DFT results

CsBC [P-6m2, no. 187]; DFT-PBEsol; incompressibility: 112 GPa
ZnCdN4F4 [C2/m]; rVV10 (remark: doubtful: the cell isn't fully relaxed); formation energy from the elements: -1.37 eV per atom
YHgO6I [P312]; MACE-MPA-0 (machine-learned potential); formation energy from the elements: -1.35 eV per atom
CdIn2Se2Te2 [C2, no. 5]; optB88-vdW; average volume per atom: 32.9 Å3/atom
HfZr3Cl8 [R3m]; r²SCAN+D3(BJ) (remark: without LO-TO splitting); highest optical phonon frequency at Γ: 340 cm⁻¹
Rb2PdOSe [Imm2, no. 44]; DFT (r2SCAN); density: 5.141 g/cm^3; mean nearest-neighbour (NN) spacing: 2.495 Å; cell parameter a: 3.425 Å; unit-cell parameter b: 9.908 Å; c-axis length: 7.088 Å; mean O-site bond distance (CN = 2): 2.179 Å
Ba2LaTaO6 [R-3, no. 148], -3% biaxial strain in the (0001) plane; HSE06+BSE (remark: doubtful); ground-state direct-exciton binding energy: 0.651 eV; excitation energy of the lowest-lying bright excitonic state: 4.753 eV; refractive index at 589 nm including excitonic effects: 2.188
AgIn3Sb2Te2 [P-4m2, no. 115]; DFT-PBEsol (remark: without LO-TO splitting); highest optical phonon frequency at Γ: 178 cm⁻¹
RbLaAu2Br6 [R3]; DFT-PBEsol; lowest zone-centre optic mode frequency (negative when imaginary): -64.85 cm⁻¹
GeSi6C [R3m, no. 160], +0.8% uniaxial strain along [1-100]; DFT (LDA); average volume per atom: 17.6 Å3/atom
K2ThBr6 [P-31m, no. 162], -1% uniaxial strain along [11-20]; HSE06+D3(BJ) (remark: doubtful: the k-points may have missed a band edge, or a crossing of bands); computed band gap: 5.57 eV
ZrSnO4 [I-4m2]; hybrid DFT (HSE06); computed band gap: 4.97 eV